## Zr$_4$C$_3$N in Pm$\bar{3}$m
PET-OMat-S (machine-learned potential) results
formation energy per atom: -1.2 eV/atom

## Cd$_2$HgS$_2$Se in P3m1
LDA results
formation energy per atom: -0.5 eV/atom

## Cu$_2$AgNi in R$\bar{3}$m
PBEsol results
formation energy per atom: 0.1 eV/atom

## ZnScAlO4 in Imma
LAK results
remark: doubtful: it includes the strain energy of another functional's geometry
formation energy per atom: -3.1 eV/atom

## SnSi$_3$O$_8$ in C2
PBE results
formation energy per atom: -2.4 eV/atom

## HfPbO$_3$ in Pnma
AM05 results
remark: doubtful: it includes the strain energy of another functional's geometry
formation energy per atom: -2.5 eV/atom

## InCuF$_4$ in R$\bar{3}$m
SevenNet-0 (machine-learned potential) results
formation energy per atom: -1.9 eV/atom

## TaBiPb$_2$O$_6$ in P4/mmm
PBE results
remark: doubtful: it includes the strain energy of another functional's geometry
formation energy per atom: -1.5 eV/atom

## AlNb in P$\bar{6}$m2
PBEsol results
formation energy per atom: -0.2 eV/atom

## GeBiSbSe$_4$ in R3m
PBE+D3(BJ) results
formation energy per atom: -0.1 eV/atom

## NbLiS$_3$ in C2/m
PBEsol results
formation energy per atom: -1.0 eV/atom

## LiF2H in R-3m
PBE results
formation energy per atom: -2.3 eV/atom
experiment: formation enthalpy -938.05 kJ/mol